First-principles data

r2SCAN predicts that cubic Y2O3 has an electron band mass of 0.55 m_e.
PBE gives ordered In0.5Al0.5N (space group #160) an electron band mass of 0.11 m_e.
PBE gives ordered W0.75Mo0.25O3 (space group #25) (+1.6% strain applied along the [010] axis) (remark: doubtful) an electron band mass of 0.24 m_e.
PBE gives a free-standing 2D crystal of Ge4S2SeTe an electron band mass of 0.20 m_e.